Simulation summary

Crystal, Case, Theory, Remark, Difference in zero-point vibrational energy between the product and the separated reactants [eV]
Si(111) with one H on each top Si atom, "etch step (*Si)2SiCl2 + Cl2(g) → (*Si)SiCl3 + *SiCl (Cl2 breaking the Si-Si back bond; once the site has reacted with 1 HCl), 1.15 nm² cell", r2SCAN+rVV10, "a ligand bridges two atoms, which the equation doesn't show; other bonds change too", 0.02